Computed values

| Compound | Space group | Case | Functional | Shortest Br-Ni interatomic distance [Å] | d(Br–nearest ideal Ni site) [Å] | Bromine hopping distance [Å] |
|---|---|---|---|---|---|---|
| Ni | Fm-3m | Br migration by the interstitial mechanism, ferromagnetic, at the highest saddle for diffusion in three dimensions, Br next to 4 Ni | RPBE | 2.09 | 1.47 | 1.17 |